Simulation summary

Task: estimate the PBEsol result for the band of the twist of BH2 bonded to Ge and Si (one mode per cell) at the reacting site after the step BH3(g) → BH2* + H* (at the two atoms of one dimer (bare Si and bare Ge)) on Si(001)-2×1 with adsorbed H on all spectator sites (2.4 nm² supercell) (remark: not checked against measurements; the product may have lower forms).
Answer: IR band intensity per simulation cell (electric field along the surface normal) 0.0 km/mol

Task: estimate the harmonic transition-state theory on rev-vdW-DF2 result for SiBrCH<sub>3</sub>* dissociation to CH<sub>3</sub>* + SiBr* on TaSi<sub>2</sub>(10-12)-Si (remark: this method missed its lab check on barriers; a lower path, on which other bonds change too, may exist).
Answer: base-10 logarithm of the forward reaction rate constant in s⁻¹ at 200 °C -0.8, base-10 logarithm of the forward reaction rate constant in s⁻¹ at 300 °C 1.6, base-10 logarithm of the forward reaction rate constant in s⁻¹ at 400 °C 3.3 and common logarithm of the rate constant of the back reaction in s⁻¹ per site, at 300 °C and unit coverages -1.3

Q: What does r2SCAN give for a free-standing (0001) slab, 0.64 nm thick, of Ru in P6<sub>3</sub>/mmc (slab of 3 atomic layers, ordered H adlayer (7.9 atoms/nm²) on the top surface, 300 K, transport along [11-20], projected onto atomic spheres)?
A: The fraction of the ballistic conductance carried by the adsorbed H atoms is 0.4 %, the fraction of the ballistic conductance carried by layer 1 from the top is 37.1 %, the fraction of the ballistic conductance carried by layer 2 from the top is 26.0 % and the fraction of the ballistic conductance carried by layer 3 from the top is 36.5 %.

Q: What does B2GP-PLYP-D3(BJ)//ωB97X-D3(BJ) give for the gas-phase ion-pair formation e⁻ + ZrCl2(NEtMe) → ZrCl2⁻ + NEtMe⁺ (rearranged) + e⁻ (remark: not checked against measurements)?
A: The 0 K thermochemical threshold energy is 7.92 eV.

Task: estimate the HSE06 ΔSCF on r²SCAN geometries result for B on C's site next to N on C's site in 4H-SiC in P63mc (4H polytype, charge 0, on the C site with 4 Si at 1.89 Å and the C site with 4 Si at 1.88 to 1.90 Å, atom: B with 4 Si at 1.89 to 1.93 Å, part of the defect) (remark: such values missed their lab check, which had only other elements).
Answer: B 1s binding energy minus that of boron substituting for silicon in charge state -1 -3.49 eV

Q: What does r²SCAN+rVV10 give for the W monomer on a monolayer of Ag strained pseudomorphically to Pt(111) (remark: this method missed its lab check on metal adatoms; the slab's magnetism may be an artefact; the added element's arrangement is assumed)?
A: The E<sub>ads</sub> (vs. isolated atom, negative = bound) is -2.585 eV.

Task: estimate the CCSD(T)//ωB97X-D3(BJ) result for gaseous Ir(O)H (name: hydridooxoiridium) (remark: not checked against measurements).
Answer: vertical ionisation energy (VIE) 9.41 eV, AIE 9.38 eV, EA_v 1.87 eV, adiabatic electron affinity 2.13 eV and vertical detachment energy of the anion 2.31 eV

Q: What does HSE06 on r²SCAN+rVV10 geometries give for wurtzite GaN alloyed with Sb at 8.33% of the cation sites (cell relaxed to zero stress, single Ga<sub>44</sub>Sb<sub>4</sub>N<sub>48</sub> SQS, lowest-energy polarization inversion path found with no imposed uniformity, 48 f.u.) (remark: not checked against measurements; the saddle is unconfirmed; may be too low)?
A: The ΔE<sub>sw</sub> (switching barrier) is 96.7 meV per formula unit.

Q: What does r2SCAN give for O_i defect in amorphous In-Ga-Zn oxide, cation ratio In:Ga:Zn = 1:4:1 (net defect charge -1, oxygen forming bonds of 1.83 and 1.90 Å to gallium and 2.18 Å to zinc) (remark: a learned potential made the glass)?
A: The Bader charge q<sub>Bader</sub> of that O is -1.33 e.

Q: What does one-shot HSE06 on r²SCAN+rVV10 orbitals and geometries give for a freestanding (111)-oriented brookite (Pbca) TiO<sub>2</sub> film 3 cation layers thick (hkl relative to a 9.2 Å × 5.4 Å × 5.1 Å cell, unpassivated) (remark: not checked against measurements; one-shot gaps come out too wide in this compound; the k-mesh can miss a band edge)?
A: The electron affinity E<sub>vac</sub> − E<sub>C</sub> (bulk E<sub>C</sub>, avg. of both faces) is 3.92 eV.

Task: estimate the PBEsol (partly with r²SCAN force constants) + T-matrix and Boltzmann transport result for a fluorine substitutional on phosphorus in cubic InP in F-43m (charge state 0, off-center F resembling a vacancy-interstitial pair, defect density 1e20 cm⁻³) (remark: the same calculation in r2SCAN missed its lab check; rough, as an atom is too loosely held to be harmonic).
Answer: lattice thermal conductivity κ<sub>L</sub> at 200 K 16.4 W/m·K, lattice thermal conductivity κ<sub>L</sub> at 400 K 10.1 W/m·K and lattice thermal conductivity κ<sub>L</sub> at 600 K 7.44 W/m·K

Q: What does transition-state theory on r²SCAN+rVV10 give for the reaction O-SiMe2(NMe2)* + H2O2 → O-SiMe(NMe2)(OMe)* + H2O (oxidant's insertion; following O-H* + SiMe2(NMe2)2 → O-SiMe2(NMe2)* + HNMe2; the grafted Si is bonded to one O of the surface) on α-cristobalite SiO<sub>2</sub>(101) surface with a single-silanol density of 4.9 nm⁻² (surface cell area 1.63 nm²) (remark: not checked against measurements; a structure isn't fully relaxed)?
A: The common logarithm of the rate constant in s⁻¹ for the adsorbed reactant to cross the barrier at 300 °C is -3.2 and the common logarithm of the rate constant in s⁻¹ for the adsorbed reactant to cross the barrier at 400 °C is -0.8.

Task: estimate the r2SCAN result for ZrO<sub>2</sub>:Sn (Pca2₁, Sn on 18.8% of cation sites) (zero stress, single Zr<sub>26</sub>Sn<sub>6</sub>O<sub>64</sub> SQS, homogeneous polarization switching via Pbcm, O ions crossing the cation planes) (remark: the same calculation in r2SCAN+rVV10 missed its lab check; real films switch at far lower fields).
Answer: theoretical intrinsic coercivity from the steepest slope of the polarization-reversal path, forward 13.8 MV/cm and intrinsic switching field from the maximum slope of the energy path, backward 13.7 MV/cm

Task: estimate the ωB97M(2)//PBE0-D3(BJ) result for the gas-phase reaction GaH2(nPr) → GaH + C3H8 (remark: not checked against measurements).
Answer: molar enthalpy of reaction, Δ_rH_m, at 298 K 46.2 kJ/mol

Task: estimate the transition-state theory on r²SCAN+rVV10 result for bis(tert-butylimido)bis(dimethylamido)molybdenum adsorbed on β-Si<sub>3</sub>N<sub>4</sub>(0001) with 6.0 OH/nm² and 6.0 NH/nm² (1.50 nm² surface unit cell) (remark: not checked against measurements; the slab has a lower form).
Answer: E<sub>a</sub>(molecular desorption, 250 °C) in the Arrhenius rate law 1.03 eV, log10 of the desorption prefactor of the molecularly adsorbed species in s⁻¹ at 250 °C 20.3, log10 of the molecular desorption rate constant in s⁻¹ at 150 °C 8.0, log10 of the molecular desorption rate constant in s⁻¹ at 250 °C 10.4, log10 of the molecular desorption rate constant in s⁻¹ at 350 °C 12.0 and log10 of the molecular desorption rate constant in s⁻¹ at 450 °C 13.1

Task: estimate the r2SCAN result for an extra Mo atom in hydrogenated amorphous silicon nitride (SiN:H) with 20% H (charge +1, mean over cells) (remark: the glass is a bond-switching model; an electronic state is unsure; a saddle is unconfirmed).
Answer: atoms-in-molecules charge of Mo at the migration TS 1.07 e, M<sub>tot</sub> at the migration TS 3.5 Bohr magnetons, nearest-neighbour distance of Mo at the migration saddle point 1.86 Å and host strain energy at the saddle point of the hop 3.41 eV

Task: estimate the DD-PBE0 on HSE06 geometries result for a nitrogen substitutional on oxygen next to a hydrogen interstitial defect in m-HfO<sub>2</sub> (charge -1, spin 1/2, on the O site with 3 Hf at a mean 2.08 Å, about C1 symmetry, nucleus: Hf with 7 O at 2.05 to 2.26 Å, 5.71 Å from the atom with the most spin) (remark: hardly checked against measurements for such a metal; this charge is never the stable one; the orbital term is left out, and may be large; the isotropic part lacks core polarization).
Answer: ¹⁷⁷Hf Fermi contact hyperfine interaction 17.4 MHz and axial part (A∥ − A<sub>iso</sub>)/2 of the ¹⁷⁷Hf hyperfine tensor -0.44 MHz

Task: estimate the r²SCAN-D4/SMD//B3LYP-D4 result for the aqueous-phase reaction of HF<sub>2</sub>⁻ and NH<sub>4</sub>⁺ with the silicon cluster model SiH<sub>2</sub>(SiH<sub>3</sub>)-SiH<sub>3</sub> that breaks the Si–Si bond (explicit solvation by 3 extra waters, 1 molar etchant in preassociated form, associative channel) (remark: this method missed its lab check; the change with temperature is unreliable).
Answer: log10 of the Eyring rate constant per bond (s⁻¹) at 80 °C and 1 M preassociated etchant -4.1

Task: estimate the LC-ωPBE-D3(BJ)/SMD//B3LYP-D4 with no outer waters result for the aqueous equilibrium [ZrF6]²⁻ + F⁻ ⇌ [ZrF7]³⁻ (remark: the same calculation in ωB97M-V/SMD missed its lab check; the method's mean absolute error on like measurements is 8.8 log units).
Answer: log K for binding at 25 °C -4.3

Task: estimate the HSE06 on r²SCAN geometries result for InGaZnO4 (R3m) with W on 11.1% of the Ga sites (1.4×10²¹ cm⁻³) (crystal with Ga and Zn in separate layers, periodic array of neutral dopants, at the undoped r2SCAN lattice, site symmetry m, no spin-orbit coupling) (remark: not checked against measurements; another form is close in energy, and other methods may prefer it).
Answer: mean energy of the minority-spin W d level in the conduction band (above the valence band edge) 5.85 eV, bottom of the minority-spin W d level in the conduction band (above the valence band edge) 5.59 eV, top of the minority-spin W d level in the conduction band (above the valence band edge) 6.24 eV, occupancy of the minority-spin W d level in the conduction band 0.0 % and share on W of the minority-spin W d level in the conduction band 56 %

Q: What does r²SCAN+rVV10 give for a shorted capacitor of tetragonal (P4mm) PbTiO3 (001) between RuO2-ended SrRuO3(001) electrodes (17 cation planes thick, ending in PbO, at -3% biaxial strain, cubic perovskite SrRuO3 strained to fit the film, abrupt single-domain model, planes counted from the interface that the polarization points away from) (remark: not checked against measurements)?
A: The out-of-plane component of the cation–anion relative polar displacement for cation layer 1 is 0.56 Å, the out-of-plane component of the cation–anion relative polar displacement for cation layer 2 is 0.44 Å, the out-of-plane component of the cation–anion relative polar displacement for cation layer 3 is 0.59 Å, the out-of-plane component of the cation–anion relative polar displacement for cation layer 4 is 0.44 Å, the out-of-plane component of the cation–anion relative polar displacement for cation layer 5 is 0.59 Å and the out-of-plane component of the cation–anion relative polar displacement for cation layer 6 is 0.44 Å.

Q: What does r2SCAN give for an O atom (bonded to 1 In and 2 Ga; to 2 In and 2 Ga without the defect; 3.62 Å from the defect) at interstitial H (charge +1; as a hydroxyl; nearest metals In at 2.5 Å, In at 2.7 Å, In at 2.7 Å, In at 2.9 Å and Ga at 2.9 Å) in amorphous indium gallium zinc oxide with an atomic ratio of In:Ga:Zn = 3:2:1 (remark: not checked against measurements; a learned potential made the glass; without the cell's charged background, about 0.2 eV higher per unit of positive charge; with the core hole its sign may differ)?
A: The ΔE<sub>B</sub>(O 1s, initial state) with respect to the pristine-film O average is 0.58 eV and the change in the atom's initial-state O 1s binding energy on introducing the defect is 0.15 eV.

Task: estimate the ωB97M-V/SMD//B3LYP-D4 result for the oxidation by aqueous HO<sub>2</sub>⁻ of the Si-Si bond at a (100)-like Si(OH)<sub>2</sub>-Si edge site of the H-terminated Si10 cage model of silicon (extra explicit H2O: 3, etchant: 1 mol/L, reaction type: multistep oxidation) (remark: this method missed its lab check; the change with temperature is unreliable).
Answer: free energy of activation ΔG<sub>act</sub> (80 °C, max. rise from reactants or any prior minimum) 33.2 kJ/mol and log10(k<sub>Eyring</sub>/s⁻¹) per bond at 80 °C with 1 mol/L etchant 8.0

Q: What does TASK on r²SCAN+rVV10 geometries give for a T-phase (P4mm) PbTiO<sub>3</sub> (001) layer between two grounded Pt (001) contacts (17 cation planes thick, ending in TiO2, fcc Pt strained to fit the film, abrupt single-domain model, with Zr in place of all the outermost cations at its top interface, at the bottom electrode) (remark: the same calculation in r2SCAN+rVV10 missed its lab check; a band edge is near the Fermi level in r2SCAN+rVV10, so carriers may spill into the film; includes any change in the interface's bonding)?
A: The change in the interfacial barrier E<sub>C</sub> − E<sub>F</sub> on ferroelectric switching (P away from minus toward the electrode) is 0.62 eV.